First-principles data

[WC] ZrO2 [P42/nmc], at 10 GPa: calculated band gap = 3.99 eV; vs experiment: ZrO2 (tetragonal, P42/nmc) at ambient pressure: band gap = 5.8 eV
[DD-RSH-CAM] chalcopyrite ZnSiSb2, +0.5% (100) biaxial strain: calculated band gap = 1.06 eV
[PBEsol+DMFT] tetragonal Pd4S3O [I-42m]: calculated band gap = 0.00 eV
[HSE06 hybrid DFT] tetragonal MoFe2GaN [P4/mmm] (remark: doubtful): calculated band gap = 0.00 eV
[LAK] CuAlSnSe4 [I-4], -2% biaxial strain in the (001) plane: calculated band gap = 1.13 eV; vs experiment: unstrained CuAlSnSe4 (tetragonal): band gap = 1.9 eV
[HISS] MgHg2ZnTe4 [P-4m2]: calculated band gap = 1.50 eV
[HSE06 hybrid DFT] tetragonal B2PAs [I-42d], +1.6% (100) biaxial strain, out-of-plane dimension fixed: calculated band gap = 1.74 eV
[HSE06 hybrid DFT] orthorhombic HfNi2Si2 [Fmmm]: calculated band gap = 0.00 eV
[OFR2] tetragonal BeGa2SiN4 [I-42m]: calculated band gap = 3.39 eV
[r2SCAN meta-GGA] monoclinic MgCdGe2Bi2As2 [C2]: calculated band gap = 0.00 eV
[evGW0@PBEsol] Ba2CuAgCd2S5 [Cm], +2.25% biaxial strain in the (001) plane: calculated band gap = 1.65 eV
[HSE03] rhombohedral Sn5S2Se2Te [R3m], +2.4% (10-10) biaxial strain (remark: doubtful: the gap is so narrow that the bands may be crossed or inverted): calculated band gap = 0.08 eV